{"compound": "3C-carborundum", "system": "Fe at the Si position, 3C polytype, charge 0, spin 2, about C3v symmetry, nucleus: Si with 4 C at 1.88 to 1.89 Å, 3.07 Å from the atom with the most spin, mean of 3 alike", "method": "r2SCAN on HSE06 geometries", "remark": "may be spin-contaminated; the isotropic part lacks core polarization", "isotropic ²⁹Si hyperfine coupling a [MHz]": -4.05, "axial ²⁹Si hyperfine coupling b (A∥ = a + 2b) [MHz]": -0.53}
{"compound": "Si2N2O", "space_group": "Cmc21", "system": "vanadium (V, which isn't a vacancy) on Si's site, charge -2, spin 3/2, about C1 symmetry, nucleus: Si with 1 O at 1.64 Å and 3 N at 1.65 to 1.75 Å, 3.1 Å from the atom with the most spin", "method": "r2SCAN on HSE06 geometries", "remark": "the isotropic part lacks core polarization", "isotropic ²⁹Si hyperfine coupling a [MHz]": -10.6, "axial ²⁹Si hyperfine coupling b (A∥ = a + 2b) [MHz]": -0.57}
{"compound": "elemental silicon", "system": "Zn at a substitutional site complexed with a Cr interstitial, charge +1, spin 3/2, about C3v symmetry, nucleus: Si with 4 Si at 2.35 to 2.37 Å, 6.03 Å from the atom with the most spin, mean of 6 alike", "method": "r2SCAN on HSE06 geometries", "remark": "may be spin-contaminated; the isotropic part lacks core polarization", "isotropic ²⁹Si hyperfine coupling a [MHz]": 2.54, "axial ²⁹Si hyperfine coupling b (A∥ = a + 2b) [MHz]": 0.79}